Within r²SCAN + Boltzmann transport, hcp Ru(0001) surface covered by a thin Si3N4 layer quenched from the melt (layer atom density 48 per nm², sample mean (N = 2), simulation cell area 101 Å²) (remark: this method missed its lab check; a learned potential made the layer) is found to have a diffuseness 1 - p of electron scattering (share of drift momentum lost, 0 if specular) of 0.797 and an added resistivity times thickness per surface of a thick film of 5.70 μΩ cm nm.
Within r²SCAN + Boltzmann transport, O/AuAl2(110) (fluorite structure, 1 adatom/cell) (in-plane cell area 153 Å²) (remark: this method missed its lab check on pure metals; the bare face reconstructs in this cell) is found to have a diffuseness 1 - p of electron scattering (share of drift momentum lost, 0 if specular) of 0.456, an added resistivity times thickness per surface of a thick film (averaged over current directions) of 8.10 μΩ cm nm, an added resistivity times thickness per surface of a thick film (current along [1-10]) of 7.35 μΩ cm nm, an added resistivity times thickness per surface of a thick film (current along [001]) of 8.84 μΩ cm nm, a diffuse-scattering cross-section per defect of 26.4 Å² and a rise in resistivity times thickness over the clean surface's, scaled to one defect per nm² of 4.69 μΩ cm nm.
clean Ir-terminated IrAl(100) surface (CsCl-type structure) (smallest surface unit cell) was studied in PBEsol + Boltzmann transport (remark: the same calculation in r2SCAN missed its lab check on pure metals), where its diffuseness 1 - p of electron scattering (share of drift momentum lost, 0 if specular) equals 0.008, its added resistivity times thickness per surface of a thick film equals 0.37 μΩ cm nm, its diffuseness 1 - p of electron scattering (share of drift momentum lost, 0 if specular) (before relaxation) equals 0.005 and its added resistivity times thickness per surface of a thick film (if it were fully diffuse) equals 48.34 μΩ cm nm.
Al-terminated Os2Al3-type Os2Al3(001) with a flat, clean surface (cleaved so that the top layer lies 1.26 Å above the next layer, (Os), 1×1 cell) was studied in PBEsol with spin–orbit coupling + Boltzmann transport (remark: the same calculation in r2SCAN missed its lab check on pure metals), where its diffuseness 1 - p of electron scattering (share of drift momentum lost, 0 if specular) equals 0.001, its added resistivity times thickness per surface of a thick film equals 0.02 μΩ cm nm, its diffuseness 1 - p of electron scattering (share of drift momentum lost, 0 if specular) (before relaxation) equals 0.001 and its added resistivity times thickness per surface of a thick film (if it were fully diffuse) equals 11.04 μΩ cm nm.
Within r²SCAN + Boltzmann transport, O/fcc Cu(100) (ordered, one O atom per 1×1 cell) (smallest surface unit cell) (remark: this method missed its lab check; the layer's order was imposed; the layer has no moiré or disorder to scatter from) is found to have a diffuseness 1 - p of electron scattering (share of drift momentum lost, 0 if specular) of 0.003 and an added resistivity times thickness per surface of a thick film of 0.03 μΩ cm nm.
Si-terminated MnP-type NiSi(001) with one adsorbed F atom per cell (cut with its top layer 0.59 Å above the next (Ni) layer, 103 Å² surface cell) was studied in r²SCAN + Boltzmann transport (remark: this method missed its lab check on pure metals; the bare face reconstructs in this cell), where its diffuseness 1 - p of electron scattering (share of drift momentum lost, 0 if specular) equals 0.447, its added resistivity times thickness per surface of a thick film (averaged over current directions) equals 7.90 μΩ cm nm, its added resistivity times thickness per surface of a thick film (current along [010]) equals 9.24 μΩ cm nm, its added resistivity times thickness per surface of a thick film (current along [100]) equals 6.51 μΩ cm nm, its diffuse-scattering cross-section per defect equals 2.1 Å² and its rise in resistivity times thickness over the clean surface's, scaled to one defect per nm² equals 0.37 μΩ cm nm.
D022 Al3Hf(112) roughened by a half-monolayer strip of its own atoms between two straight steps (distance between step edges ≈ 11.1 Å, surface repeat unit of 116 Å²) was studied in LAK + Boltzmann transport (remark: the same calculation in r2SCAN missed its lab check on pure metals), where its diffuseness 1 - p of electron scattering (share of drift momentum lost, 0 if specular) equals 0.669, its added resistivity times thickness per surface of a thick film (averaged over current directions) equals 17.70 μΩ cm nm, its added resistivity times thickness per surface of a thick film (current along [11-1], parallel to the steps) equals 17.79 μΩ cm nm and its added resistivity times thickness per surface of a thick film (current along [1-10], across the steps) equals 17.58 μΩ cm nm.
clean Al-terminated RuAl(100) surface (CsCl-type structure) (in-plane cell area 142 Å²) was studied in PBEsol + Boltzmann transport (remark: the same calculation in r2SCAN missed its lab check on pure metals), where its diffuseness 1 - p of electron scattering (share of drift momentum lost, 0 if specular) equals 0.013, its added resistivity times thickness per surface of a thick film equals 0.11 μΩ cm nm, its diffuseness 1 - p of electron scattering (share of drift momentum lost, 0 if specular) (before relaxation) equals 0.052 and its added resistivity times thickness per surface of a thick film (if it were fully diffuse) equals 8.45 μΩ cm nm.
Pd/Si-terminated Fe2P-type Pd2Si(0001) roughened by 0.5 monolayer of its own atoms on random lattice sites (mean of 2 samples, cut with its top layer 1.75 Å above the next (Pd/Si) layer, termination variant 1, 145 Å² surface cell) was studied in PBEsol + Boltzmann transport (remark: the same calculation in r2SCAN missed its lab check on pure metals), where its diffuseness 1 - p of electron scattering (share of drift momentum lost, 0 if specular) equals 0.715 and its added resistivity times thickness per surface of a thick film equals 37.05 μΩ cm nm.
Mo/Si-terminated A15 Mo3Si(100) under a thin melt-quenched TiN layer (layer atom density 44 per nm², sample mean (N = 2), simulation cell area 95 Å²) was studied in r²SCAN + Boltzmann transport (remark: this method missed its lab check on pure metals; a learned potential made the layer; so thin a layer can crystallize, which makes the result depend on the cell), where its diffuseness 1 - p of electron scattering (share of drift momentum lost, 0 if specular) equals 0.751, its added resistivity times thickness per surface of a thick film (averaged over current directions) equals 14.99 μΩ cm nm, its added resistivity times thickness per surface of a thick film (current along the less resistive of two perpendicular surface axes) equals 14.39 μΩ cm nm and its added resistivity times thickness per surface of a thick film (current along the more resistive of two perpendicular surface axes) equals 15.60 μΩ cm nm.
the clean, flat bcc Mo(211) surface (smallest surface unit cell) was studied in r²SCAN + Boltzmann transport (remark: this method missed its lab check), where its diffuseness 1 - p of electron scattering (share of drift momentum lost, 0 if specular) equals 0.380, its added resistivity times thickness per surface of a thick film (averaged over current directions) equals 4.36 μΩ cm nm, its added resistivity times thickness per surface of a thick film (current along [1-1-1]) equals 3.50 μΩ cm nm, its added resistivity times thickness per surface of a thick film (current along [01-1]) equals 5.22 μΩ cm nm, its diffuseness 1 - p of electron scattering (share of drift momentum lost, 0 if specular) (before relaxation) equals 0.418 and its added resistivity times thickness per surface of a thick film (if it were fully diffuse) equals 11.47 μΩ cm nm.
Within LAK + Boltzmann transport, Al-terminated C15 Al2La(100) with a flat, clean surface (smallest surface unit cell) (remark: the same calculation in r2SCAN missed its lab check on pure metals) is found to have a diffuseness 1 - p of electron scattering (share of drift momentum lost, 0 if specular) of 0.400, an added resistivity times thickness per surface of a thick film (averaged over current directions) of 12.68 μΩ cm nm, an added resistivity times thickness per surface of a thick film (current along the less resistive of two perpendicular surface axes) of 12.26 μΩ cm nm, an added resistivity times thickness per surface of a thick film (current along the more resistive of two perpendicular surface axes) of 13.10 μΩ cm nm, a diffuseness 1 - p of electron scattering (share of drift momentum lost, 0 if specular) (before relaxation) of 0.339 and an added resistivity times thickness per surface of a thick film (if it were fully diffuse) of 31.70 μΩ cm nm.
atomically flat, clean B20 CoSi (111) surface with Co termination (cleaved so that the top layer lies 0.71 Å above the next layer, (Si), 1×1 cell) was studied in LAK + Boltzmann transport (remark: the same calculation in r2SCAN missed its lab check on pure metals; leaves out conduction by topological surface states; a lower electronic state was found but not used), where its diffuseness 1 - p of electron scattering (share of drift momentum lost, 0 if specular) equals 0.431, its added resistivity times thickness per surface of a thick film equals 109.91 μΩ cm nm, its diffuseness 1 - p of electron scattering (share of drift momentum lost, 0 if specular) (before relaxation) equals 0.439 and its added resistivity times thickness per surface of a thick film (if it were fully diffuse) equals 254.86 μΩ cm nm.
C54 TiSi2(001) under a thin melt-quenched SiOCH layer (layer of 53 atoms per nm², mean of 2 samples, 157 Å² surface cell, with a the shortest axis and c the longest) was studied in r²SCAN + Boltzmann transport (remark: this method missed its lab check on pure metals; a learned potential made the layer; the bare face reconstructs in this cell), where its diffuseness 1 - p of electron scattering (share of drift momentum lost, 0 if specular) equals 0.786, its added resistivity times thickness per surface of a thick film (averaged over current directions) equals 12.91 μΩ cm nm, its added resistivity times thickness per surface of a thick film (current along [100]) equals 14.19 μΩ cm nm and its added resistivity times thickness per surface of a thick film (current along [010]) equals 11.62 μΩ cm nm.
Within PBEsol + Boltzmann transport, θ-CuAl2(100) (Al-terminated) with one F_ads per cell (as-cut d12 = 1.09 Å, second layer (Al), 115 Å² surface cell) (remark: the same calculation in r2SCAN missed its lab check on pure metals; the bare face reconstructs in this cell) is found to have a diffuseness 1 - p of electron scattering (share of drift momentum lost, 0 if specular) of 0.463, an added resistivity times thickness per surface of a thick film (averaged over current directions) of 6.54 μΩ cm nm, an added resistivity times thickness per surface of a thick film (current along [001]) of 5.25 μΩ cm nm, an added resistivity times thickness per surface of a thick film (current along [010]) of 7.81 μΩ cm nm, a diffuse-scattering cross-section per defect of -0.3 Å² and a rise in resistivity times thickness over the clean surface's, scaled to one defect per nm² of -0.04 μΩ cm nm.
clean, flat fcc Ir(311) surface (smallest surface unit cell) was studied in r²SCAN + Boltzmann transport (remark: this method missed its lab check), where its diffuseness 1 - p of electron scattering (share of drift momentum lost, 0 if specular) equals 0.710, its added resistivity times thickness per surface of a thick film (averaged over current directions) equals 5.16 μΩ cm nm, its added resistivity times thickness per surface of a thick film (current along [01-1]) equals 3.60 μΩ cm nm, its added resistivity times thickness per surface of a thick film (current along [2-3-3]) equals 6.71 μΩ cm nm, its diffuseness 1 - p of electron scattering (share of drift momentum lost, 0 if specular) (before relaxation) equals 0.710 and its added resistivity times thickness per surface of a thick film (if it were fully diffuse) equals 7.27 μΩ cm nm.